Simulation summary

DFT-r2SCAN gives an In atom (with a share of the trapped electrons; neighbours O at 2.12, 2.15, 2.26 and 2.29 Å; nearest metal Zn at 2.99 Å; 2.86 Å from the defect) at interstitial H (charge -1; as a hydroxyl; nearest metals Zn at 2.6 Å, Zn at 2.7 Å, In at 2.7 Å, In at 2.9 Å and Zn at 3.4 Å) in amorphous InGaZnO4 (remark: not checked against measurements; a learned potential made the glass; it may ionize in a larger cell; metals trap two of the electrons, and in HSE06 such forms are almost never as stable as charge +1; without the cell's charged background, about 0.2 eV higher per unit of positive charge; with the core hole its sign may differ) an initial-state contribution to the In 1s binding energy shift from the average over In atoms in the defect-free film of 0.12 eV and an initial-state In 1s core-level binding energy shift relative to the same atom in the defect-free structure of -0.39 eV. HSE06-D3(BJ)//r2SCAN+rVV10 gives the reaction O-H* + MoCp2H2 → O-MoH(C5H5)2* + H2 (MoCp2H2 = bis(cyclopentadienyl)dihydridomolybdenum) on amorphous SiO2 with 4.1 OH/nm² (1.45 nm² of surface per supercell) (remark: r2SCAN+rVV10 missed its lab check on barriers; a higher saddle may lie on the way; one patch of a glass that a learned potential made; the reference surface relaxed to a lower form; the slab has a lower form; the surface rearranged as it relaxed) a ΔETS (vs. separated reactants) of 0.25 eV.